{"compound": "MgCuSe2", "space_group": "Cm, #8", "method": "DFT-PBEsol", "E_form [eV atom⁻¹]": -0.6}
{"compound": "CuPt-ordered In2AsSb", "space_group": "R3m", "method": "DFT (r2SCAN)", "E_form [eV atom⁻¹]": -0.3}